Crystal  Symmetry  Case  Theory  Dopant donor level below the conduction-band bottom, by HSE06 [eV]  Defect's deepest level by HSE06, from the nearer band edge [eV]
NaYTiO4  P-421m  F on O's site  the study of a defect in HSE06 (on r2SCAN+rVV10's structures)  0.06  0.06